DFT results

With DD-r2SCANH with spin-orbit coupling, we obtain for Ca2SrB12O21 [Pmn2_1, No. 31] a calculated E_g of 10.7 eV.